otherwise bromine-terminated Si(001) 2x1 surface, reaction Ge2H6(g) → GeH3* + GeH3* (dissociative adsorption) at the two atoms of one dimer (bare Si and bare Si), 2.36 nm² cell by RPBE//r²SCAN+rVV10 (remark: r2SCAN+rVV10 missed its lab check on barriers; a lower path may exist) -> barrier height referenced to the adsorbed state 1.08 eV, saddle-point energy relative to the separated reactants 1.18 eV, barrier for the reverse reaction 2.34 eV, overall barrier height, largest energy difference between any state and a later, higher one 1.18 eV
clean Mo(110), reaction MoO2Cl2 → MoO2Cl2* (between the inhibitors) at a full inhibitor layer of 1-hexyne (bound by BuCCH → C6H9* + ½ H2; 5.9 per nm²), less one molecule per cell,, 1.54 nm² cell, gas at 10 Pa by transition-state theory on rev-vdW-DF2//r²SCAN+rVV10 (remark: not checked against measurements; from a constrained structure, not a true saddle; the top may be a constrained point on the way into the layer; with estimated vibrations) -> log10 of the rate constant from the adsorbed state in s⁻¹ at 400 °C 7.3
InGaZnO$_{4}$ (amorphous, low density, 5.53 g/cm³), O atom (of those within 4 Å) whose 1s level changes most at an O vacancy holding one H (charge -1; with two electrons trapped on metals) by HSE06 on r²SCAN geometries (remark: such values missed their lab check; a learned potential made the glass; some sites may ionize in a larger cell; some sites aren't minima in HSE06; some sites include a lasting rearrangement of the glass; most sites are probably less stable than at charge +1) -> mean abs(C_Q) of ¹⁷O over 24 sites 4.20 MHz, smallest absolute ¹⁷O NQCC (C_Q) of 24 oxygen sites 1.80 MHz, maximum absolute nuclear quadrupole coupling constant C_Q of oxygen-17 among 24 sites 6.22 MHz, variability (1 SD) in the magnitude of the ¹⁷O QCC (C_Q) across 24 sites 1.49 MHz, absolute value of C_Q(¹⁷O), averaged over the 3 sites with 2 In + 1 Ga coordination 5.07 MHz, size of the quadrupole coupling C_Q of ¹⁷O (mean over the 6 sites where it's bonded to 1 In, 1 Ga and 1 Zn) 4.92 MHz
amorphous In-Ga-Zn oxide (In:Ga:Zn = 4:2:3), Ga atom (bonded to 4 O; 2.92 Å from the defect) at interstitial H (charge -1; as a hydroxyl; nearest metals Ga at 2.4 Å, Zn at 2.5 Å, Ga at 2.8 Å, Ga at 2.9 Å and In at 3.0 Å) by DFT (r2SCAN) (remark: such values missed their lab check; a learned potential made the glass; it may ionize in a larger cell; metals trap two of the electrons, and in HSE06 such forms are almost never as stable as charge +1; includes a lasting rearrangement of the glass; the sign means little, as η is near 1) -> ⁷¹Ga C_Q 9.9 MHz, EFG asymmetry parameter η 0.96
the gas-phase dissociative electron attachment e⁻ + ReO(OMe) → Re(OMe) + O⁻ by B2GP-PLYP-D3(BJ)//ωB97X-D3(BJ) (remark: not checked against measurements) -> thermochemical threshold at 0 K 5.87 eV
Sc at the Σ11 (113)[1$\bar{1}$0] symmetric tilt grain boundary of fcc Rh, one solute atom per 0.84 nm² by DFT (r2SCAN) (remark: this method missed its lab check) -> lowest segregation energy, referenced to a substitutional site in bulk Rh (negative values favour segregation) -0.24 eV
CH$_{3}$C(C)CH* → CH$_{3}$CC* + CH* on W(110) by RPBE//rev-vdW-DF2 -> energy barrier for the surface reaction from the adsorbed initial state 0.49 eV
clean Si(001)-2×1 with a single As atom at the nearest non-bonded equivalent surface site, reaction BH3(g) → BH2* + H* (dissociative adsorption) at the two atoms of one dimer (bare Si and bare Si), 2.36 nm² cell by rev-vdW-DF2//r²SCAN+rVV10 (remark: r2SCAN+rVV10 missed its lab check on barriers) -> barrier height referenced to the adsorbed state 0.06 eV, saddle-point energy relative to the separated reactants -1.93 eV, barrier for the reverse reaction 0.05 eV
the gas-phase dissociation Ru(NMe2)3 → Ru(NMe2)2 + NMe2 by PBE0-D3(BJ)//ωB97X-D3(BJ) (remark: not checked against measurements) -> 0 K bond dissociation energy 2.98 eV
free pair of neutral zirconium and thallium atoms, lowest electronic state found, relative to the separate atoms by scalar-relativistic CCSD(T) (remark: not checked against measurements; lacks spin-orbit coupling, which matters here; less sure, as one determinant describes the pair poorly) -> potential energy of interaction with the atoms 2.2 Å apart 1.776 eV, potential energy of interaction with the atoms 2.6 Å apart -0.847 eV
zb-Al$_{0.75}$Sc$_{0.25}$N:B with B on 12.5% of cation sites, stress-free, one quasi-random Al30Sc12B6N48 cell by r²SCAN+rVV10 -> unit-cell volume per cation site 21.69 Å³
O vacancy with added 2 H near the interface of amorphous HfO2 on monolayer WSe2, 2.0 Å into the amorphous HfO2 from interface 1 by HISS (remark: one site in one model; the defect moves or rebonds away from this site; includes a wider rearrangement of the stack; a lower structure may be missing; not checked against measurements) -> total binding energy with respect to 2 isolated H atoms (positive = stable), with the charge state held at +2 5.01 eV, binding energy (positive if bound) relative to 2 free H atoms (Fermi level at mid-gap of monolayer WSe2) 5.01 eV, binding energy (positive if bound) relative to 2 free H atoms (Fermi level at the CBM of monolayer WSe2) 6.23 eV
hafnon (hafnium(IV) silicate), oxygen divacancy (V$_\text{O}$–V$_\text{O}$), charge -3, spin 1/2, about C1 symmetry, nucleus: O with 1 Si at 1.62 Å and 2 Hf at 2.17 to 2.36 Å, 3.7 Å from the atom with the most spin by hybrid DFT (HSE06) -> ¹⁷O HFC principal value A$_{ii}$ (lowest in magnitude) -11.6 MHz, principal component of A(¹⁷O) with the second-largest magnitude -11.8 MHz, oxygen-17 hyperfine interaction tensor eigenvalue farthest from zero -16.7 MHz, A$_{iso}$^core(¹⁷O) 0.87 MHz
gas-phase dissociative ionization e⁻ + Ru(PhEt)(C4H6) → Ru(PhEt)⁺ + 1,3-C4H6 + 2 e⁻, PhEt: ethylbenzene, ligand: butadiene by B2GP-PLYP-D3(BJ)//ωB97X-D3(BJ) (remark: not checked against measurements) -> thermochemical threshold at 0 K 10.13 eV
CCC* → C2* + C* on Ru(10$\bar{1}$5) by RPBE//rev-vdW-DF2 -> energy barrier for the surface reaction from the adsorbed initial state 1.00 eV
gaseous Zn(SMe)2, name: bis(methanethiolato)zinc by B2GP-PLYP-D3(BJ)//ωB97X-D3(BJ) (remark: not checked against measurements) -> VIE 8.86 eV, adiabatic ionization energy (AIE) 8.64 eV, adiabatic EA 0.57 eV, vertical detachment energy of the anion 1.58 eV
clean Cu(111), reaction MoCl5 → MoCl5* (between the inhibitors) at a full inhibitor layer of acetic acid (bound by AcOH → C2H3O2* + ½ H2; 6.7 per nm²), less one molecule per cell,, 1.48 nm² cell by optB88-vdW//r²SCAN+rVV10 (remark: not checked against measurements; the inhibitors move aside, over an unknown barrier) -> reaction energy with the products still adsorbed, referenced to the separated reactants -1.77 eV
ferroelectric Pca2_1 Hf$_{0.5}$Zr$_{0.5}$O$_{2}$(111) film sandwiched between Ru(0001) electrodes under short-circuit conditions, 6 cation planes thick, ordered alloy, hcp Ru strained to fit the film, abrupt single-domain model, polarization counted from cubic fluorite, polarized from bottom to top, with one added H atom just under cation plane 3 from the bottom (by its place in the cubic fluorite), one per 45 Å², neutral cell, planes counted from the interface that the polarization points away from by r²SCAN+rVV10 (remark: not checked against measurements) -> mean net Bader charge on the cations of cation layer 1 2.55 e, mean net Bader charge on the cations of cation layer 2 2.66 e, mean net Bader charge on the cations of cation layer 3 2.66 e, mean net Bader charge on the cations of cation layer 4 2.67 e, mean net Bader charge on the cations of cation layer 5 2.67 e, mean net Bader charge on the cations of cation layer 6 2.49 e
a shorted capacitor of tetragonal (P4mm) BaTiO3 (001) between Rh(001) electrodes, 16 cation planes thick, ending in TiO2 below and BaO above, fcc Rh strained to fit the film, abrupt single-domain model, polarized toward the top interface, reached by spontaneous reversal from the opposite polarity by r²SCAN+rVV10 (remark: not checked against measurements) -> out-of-plane zero-field polarization of the structure at the film center 36.5 μC cm⁻², electric displacement field at the center of the film 37.0 μC cm⁻², mid-film ε$_{⊥}$ (vs. bulk clamped to the film's in-plane lattice) 0.1 %, mean bulk cation–anion polar displacement along the out-of-plane direction 0.14 Å
gaseous Hf(GeH3)Cl3 by PBE0-D3(BJ) -> Hf-L bond length (L bound through Ge) 2.717 Å, Hf-L bond length (L bound through Cl) 2.299 Å, intrinsic atomic orbital charge on the central Hf 1.16 e, QTAIM atomic charge q(Hf) at the central atom 2.21 e
N–Si bond scission of SiN* to N* + Si* over the Al termination of θ-CuAl$_{2}$(001) by RPBE//rev-vdW-DF2 (remark: the saddle has no imaginary mode on a rigid slab) -> energy barrier for the surface reaction from the adsorbed initial state 0.30 eV
InAl7N8 (Cm), Sb on Al's site, an ordered alloy, on the 2a site with 4 N neighbours at a mean 1.91 Å, with chemical potentials relative to the elements of -0.5 eV for Sb and -3.06 eV for Al by r²SCAN with HSE06 band edges (remark: not checked against measurements) -> formation energy in the +2 charge state with the Fermi level at the valence band maximum -1.56 eV, formation energy in the +1 charge state with the Fermi level at the valence band maximum 1.11 eV, formation energy in the 0 charge state with the Fermi level at the valence band maximum 4.07 eV, formation energy in the -1 charge state with the Fermi level at the valence band maximum 8.52 eV, defect formation enthalpy with the Fermi energy at midgap 2.97 eV
YAG (yttrium aluminium garnet), antimony-for-yttrium substitution (Sb$_\text{Y}$) by r²SCAN with HSE06 band edges (remark: a charge may not be stable; such peaks were too low in GaN) -> peak emission energy E$_{em}$ for electron capture at charge +1 (if radiative) 2.73 eV
amorphous InGaZnO_x (In/Ga/Zn molar ratio 1/1/4), O atom (bonded to 1 In and 3 Zn; 3.02 Å from the defect) at interstitial H (charge -1; as H on metal; nearest metals Zn at 1.6 Å, Zn at 1.9 Å, Zn at 2.6 Å, Zn at 2.8 Å and Zn at 2.9 Å) by HSE06 on r²SCAN geometries (remark: such values missed their lab check; a learned potential made the glass; usually not the lowest form at this charge; includes a lasting rearrangement of the glass) -> C_Q (e²qQ/h) of ¹⁷O 2.35 MHz